Computed values

* monoclinic Al2Fe2Co (space group #12): PBE (remark: doubtful: the cell and its end members may not have kept one structure) formation energy referenced to the I4/m phases of Fe4Co and Al4Co -136.0 meV atom⁻¹